Calculated properties

| compound | system | functional | remark | result |
|---|---|---|---|---|
| bare Mo(110) | tricarbonyl(cycloheptatriene)molybdenum adsorbed on a full inhibitor layer of acetylacetone (enol) (bound by Hacac → C5H7O2* + ½ H2; 3.3 per nm²), 1.54 nm² cell, gas at 10 Pa | transition-state theory on r2SCAN+rVV10 | not checked against measurements; with estimated vibrations | log10 of the equilibrium fractional coverage by the intact molecule, ignoring reactions (250 °C) -8.3 |
| amorphous SiO2 with 4.1 OH per nm² | MoCl5 adsorbed on a full inhibitor layer of ethanol (bound by EtOH + OH* → C2H5O* + H2O; 3.4 per nm²), less one molecule per cell,, 1.45 nm² cell, gas at 10 Pa | transition-state theory on rev-vdW-DF2//r2SCAN+rVV10 | not checked against measurements; one patch of a glass that a learned potential made; the slab has a lower form; with estimated vibrations | log10 of the equilibrium fractional coverage by the intact molecule, ignoring reactions (400 °C) -6.9 |
| amorphous Al2O3 with 7.2 OH per nm² | B2H6 adsorbed, 1.11 nm² cell, gas at 10 Pa | transition-state theory on HSE06-D3(BJ)//r2SCAN+rVV10 | not checked against measurements; includes a surface proton's move; one patch of a glass that a learned potential made; the slab has a lower form | log10 of the equilibrium fractional coverage by the intact molecule, ignoring reactions (250 °C) -6.1 |
| bare Cu(111) slab | methoxo(methyl)bis(methylcyclopentadienyl)hafnium adsorbed on a full inhibitor layer of pyridine (bound by pyridine → C5H4N* + ½ H2; 4.7 per nm²), less one molecule per cell,, surface cell area 1.48 nm², p = 10 Pa | transition-state theory on rev-vdW-DF2//r2SCAN+rVV10 | not checked against measurements; with estimated vibrations | log10 of the equilibrium fractional coverage by the intact molecule, ignoring reactions (250 °C) -7.8 |
| amorphous TiO2 with 4.1 OH per nm² | H2 adsorbed on a full inhibitor layer of acetic acid (bound by AcOH + OH* → C2H3O2* + H2O; 4.1 per nm²), 1.46 nm² cell, gas at 10 Pa | transition-state theory on ωB97M-V//r2SCAN+rVV10 | r2SCAN+rVV10 missed its lab check on layers' densities and losses; one patch of a glass that a learned potential made | log10 of the equilibrium fractional coverage by the intact molecule, ignoring reactions (250 °C) -7.7 |
| native cobalt oxide, modelled as wurtzite CoO(0001) with 5.7 bridging OH/nm² | MoCl5 adsorbed on a full inhibitor layer of acetylacetone (enol) (bound by Hacac + OH* → C5H7O2* + H2O; 2.8 per nm²), surface cell area 1.40 nm², p = 10 Pa | transition-state theory on rev-vdW-DF2//r2SCAN+rVV10 | not checked against measurements; a surface atom is drawn up, over an unknown barrier; its electronic state is in doubt; this method nearly closes the oxide's gap; with estimated vibrations | log10 of the equilibrium fractional coverage by the intact molecule, ignoring reactions (400 °C) 0.0 |
| bare W(110) slab | tetrakis(dimethylamido)hafnium adsorbed on a full inhibitor layer of N,N-dimethylaniline (bound by PhNMe2 → C8H10N* + ½ H2; 2.0 per nm²), less one molecule per cell,, surface cell area 1.48 nm², p = 10 Pa | transition-state theory on rev-vdW-DF2//r2SCAN+rVV10 | not checked against measurements; with estimated vibrations | log10 of the equilibrium fractional coverage by the intact molecule, ignoring reactions (250 °C) -11.2 |
| hydroxylated monoclinic ZrO2(-111), with 4.5 bridging OH per nm², carrying the product of O-H* + RuO4 → O-RuO3(OH)* | H2 adsorbed, surface cell area 1.33 nm², p = 10 Pa | transition-state theory on HSE06-D3(BJ)//r2SCAN+rVV10 | not checked against measurements | log10 of the equilibrium fractional coverage by the intact molecule, ignoring reactions (250 °C) -8.1 |
| amorphous HfO2 with 6.7 OH per nm² | HfCl4 adsorbed on a full inhibitor layer of 2,2,6,6-tetramethyl-3,5-heptanedione (enol) (bound by Hthd + OH* → C11H19O2* + H2O; 1.7 per nm²), less one molecule per cell,, 1.19 nm² cell, gas at 10 Pa | transition-state theory on optB88-vdW//r2SCAN+rVV10 | not checked against measurements; one patch of a glass that a learned potential made; with estimated vibrations | log10 of the equilibrium fractional coverage by the intact molecule, ignoring reactions (250 °C) 0.0 |
| amorphous Si$_{3}$N$_{4}$, surface groups: 4.3 NH$_{2}$/nm² + 4.3 NH/nm² | bis(ethylcyclopentadienyl)ruthenium adsorbed on a full inhibitor layer of butanoic acid (bound by nPrCOOH + NH2* → C4H7O2* + NH3; 4.3 per nm²), surface cell area 1.16 nm², p = 10 Pa | transition-state theory on optB88-vdW//r2SCAN+rVV10 | not checked against measurements; one patch of a glass that a learned potential made; the slab has a lower form; with estimated vibrations | log10 of the equilibrium fractional coverage by the intact molecule, ignoring reactions (250 °C) -4.9 |
| OH-covered Cu$_{2}$O(100) (5.6 bridging OH per nm²), a model for native Cu oxide | bis(ethylcyclopentadienyl)ruthenium adsorbed on a full inhibitor layer of bis(dimethylamino)dimethylsilane (bound by SiMe2(NMe2)2 + H* → SiC4H12N* + C2H7N; 1.4 per nm²), surface cell area 1.43 nm², p = 10 Pa | transition-state theory on rev-vdW-DF2//r2SCAN+rVV10 | not checked against measurements; with estimated vibrations | log10 of the equilibrium fractional coverage by the intact molecule, ignoring reactions (250 °C) -8.6 |
| bare Ru(0001) | dichlorobis(cyclopentadienyl)hafnium adsorbed on a full inhibitor layer of bis(dimethylamino)dimethylsilane (bound by SiMe2(NMe2)2 → SiC6H17N2* + ½ H2; 1.9 per nm²), less one molecule per cell,, 1.57 nm² cell, gas at 10 Pa | transition-state theory on r2SCAN+rVV10 | not checked against measurements; with estimated vibrations | log10 of the equilibrium fractional coverage by the intact molecule, ignoring reactions (250 °C) -2.8 |
| clean TiN (100) facet | MoCl5 adsorbed on a full inhibitor layer of CF3COOH (bound by CF3COOH → C2O2F3* + ½ H2; 5.6 per nm²), less one molecule per cell,, surface cell area 1.78 nm², p = 10 Pa | transition-state theory on rev-vdW-DF2//r2SCAN+rVV10 | not checked against measurements; with estimated vibrations | log10 of the equilibrium fractional coverage by the intact molecule, ignoring reactions (400 °C) -11.2 |
| AlN(0001) with 75% of the surface Al atoms bearing NH$_{2}$ and 25% bearing NH$_{3}$ | butylphosphonic acid adsorbed, surface cell area 1.00 nm², p = 10 Pa | transition-state theory on HSE06-D3(BJ)//r2SCAN+rVV10 | not checked against measurements; the polar slab has an unscreened field | log10 of the equilibrium fractional coverage by the intact molecule, ignoring reactions (250 °C) -6.1 |
| amorphous WO3 with 4.1 OH per nm² (a model of tungsten's native oxide) | Hf(NO3)4 adsorbed, 1.46 nm² cell, gas at 10 Pa | transition-state theory on HSE06-D3(BJ)//r2SCAN+rVV10 | not checked against measurements; one patch of a glass that a learned potential made | log10 of the equilibrium fractional coverage by the intact molecule, ignoring reactions (250 °C) -2.7 |
| disordered RuO2 layer on Ru(0001), with 3.8 OH per nm² (a model of ruthenium's native oxide) | HfCl4 adsorbed on a full inhibitor layer of (dimethylamino)trimethylsilane (bound by SiMe3(NMe2) + H* → SiC3H9* + C2H7N; 2.5 per nm²), less one molecule per cell,, 1.57 nm² cell, gas at 10 Pa | transition-state theory on rev-vdW-DF2//r2SCAN+rVV10 | not checked against measurements; its electronic state is in doubt; one patch of a glass that a learned potential made; with estimated vibrations | log10 of the equilibrium fractional coverage by the intact molecule, ignoring reactions (250 °C) 0.0 |